| crystal | symmetry | case | functional | remark | result | expt. |
|---|---|---|---|---|---|---|
| NaCl-type NTh (001) | - | 10.2 Å slab | MACE-MPA-0 (machine-learned potential) | - | surface energy 1.04 J/m2 | - |
| Cd2Sn3O8 | C2/m | - | PBE | - | energy of formation -1.46 eV/atom | - |
| TiO2 | Pnma | (001) surface, 9.0 Å film | LDA+U | - | calculated smallest direct gap 2.916 eV | bulk TiO2 (anatase, I41/amd): smallest direct gap 3.5 eV |
| ordered MgS0.6Se0.4 | #8 | - | r2SCAN | - | calculated smallest direct gap 3.572 eV | - |
| ordered WS1.5Se0.5 | #11 | - | PBE+D3(BJ) | - | mean spacing of the layers 6.173 Å | - |
| β-N4Si3 (0001) | #176 | 4.4 Å slab | PBEsol | - | mean distance to the nearest neighbour 1.670 Å; distance between the film's outermost nuclei 3.615 Å; shortest distance between two atoms 1.613 Å | - |
| Cd3F2Cl4 | I4/mmm | - | optB88-vdW | - | mean electron mass 0.33 m_e | - |
| Ag3AuMg4 | #229 | Cu substitutional on Mg, on 1 of 16 sublattice sites | PET-MAD-S 1.6 (machine-learned potential) | - | substitution energy 0.93 eV | - |
| CoFeSi4 | #166 | - | r2SCAN | - | volume 12.6 Å³/atom | - |
| NbSSe | - | isolated sheet | r2SCAN | doubtful: the average over energy may be far from the value at the Fermi level itself, and can even change the other way | density of states within about 0.4 eV of the Fermi level 0.687 states/eV per atom | - |
| Ge2Mn2Th (100) | #139 | 6.0 Å slab | PBEsol | - | mean distance to the nearest neighbour 2.501 Å; distance between the film's outermost nuclei 4.045 Å; shortest distance between two atoms 2.322 Å | - |
| Cd2HgF6 | Immm | - | PET-MAD-S 1.6 (machine-learned potential) | - | energy of formation -2.22 eV/atom | - |
| Ni3RuSi8 | Pm-3m | - | PBEsol | - | density of states within about 0.4 eV of the Fermi level 0.215 states/eV per atom | - |
| GaInO3 | #155 | Pb substitutional on Ga, on 1 of 8 sublattice sites | PBEsol | doubtful | net spin moment of the cell 0.480 μB; largest spin moment on one atom 0.111 μB | - |
| periclase (MgO) | - | (001) surface, 4.2 Å slab | r2SCAN | - | ionization energy 5.48 eV | MgO (Fm-3m): ionisation energy 6.7 eV (MIES) |
| ordered InAs0.25P0.25Sb0.5 | #6 | - | PBE+D2 | doubtful: it includes the strain energy of another functional's geometry | energy of mixing from In2AsSb and In2PSb in the Pmn21 structure 1.321 meV/atom | - |
| Ag3Au | - | (0001) slab, ~7 Å thick | PBE | - | work function 4.63 eV | - |
| ordered PtGe0.5Si0.5 | - | (001) slab, film thickness ~7 Å, plane indexed on the ordered lattice, Pb replacing the outermost Ge atoms | r2SCAN+rVV10 | - | calculated band gap 0.00 eV | - |
| Se2Ta | #194 | - | PBE+D3(BJ) | - | energy of formation -0.81 eV/atom | - |
| BaSrCa8 | P4/m | neutral Ca interstitial, 30-atom cell, from the pure elements | PBEsol | - | defect formation energy 1.69 eV | - |
| MgCd5S3Te3 | Pm | Al substituting for Cd (site 4 of 5), 20% Al | PBE | - | lattice constant a 7.549 Å; lattice constant b 4.517 Å; lattice constant c 10.67 Å; mean distance from the doped site to its 4 nearest neighbours 2.608 Å; change in volume per atom 0.079 % | - |
| BiIn2Sb | - | (11-20) slab, thickness ≈ 7 Å, indexed as {110} in the underlying cubic cell, P substituted for the outermost Bi | HSE06 | - | calculated smallest direct gap 0.873 eV | - |
| HfS2 (110) | #122 | 7.8 Å slab | PBE0@PBE | doubtful: the cells may differ in a second way, such as a distortion that only some of them made, so their differences needn't come from the stated change | ionization energy 7.64 eV | - |
| Hg3Li (0001) | #194 | 7.2 Å slab | LDA (VWN) | doubtful: it includes the strain energy of another functional's geometry | surface energy 0.70 J/m2 | - |
| Cd2S3Zn (100) | #119 | 6.1 Å slab | PBE | - | calculated band gap 1.79 eV | - |
| ordered InTe0.5Se0.5 | #160 | isolated sheet, number of layers: 1 | PBE+D3(BJ) | doubtful | electron affinity 4.42 eV | - |
| PbO | Pmn21 | sheet, 2 layers | HSE06@PBE | - | ionization energy 5.45 eV | - |
| ZrTiSi2 | - | (100) film, about 8 Å thick (on the ordered crystal's own axes), with Ni for the outermost Ti | WC | - | work function 4.10 eV | - |
| CuPt-ordered GaAs0.5Sb0.5 | - | neutral vacant Sb site, 28-site supercell | PBEsol | doubtful | density of states within about 0.4 eV of the Fermi level 0.139 states/eV per atom | - |
| KPt2S3 | R-3m | P substituting for S, 1 in 12 | r2SCAN | - | substitution energy 0.99 eV | - |
| rock-salt TiN | Fm-3m | neutral N vacancy, 32-atom cell, Ti-rich | PBEsol | - | defect formation energy -0.97 eV | - |
| ordered W0.5Mo0.5Si2 (100) | #65 | 9.0 Å slab | WC | doubtful: it includes the strain energy of another functional's geometry | surface energy 2.43 J/m2 | - |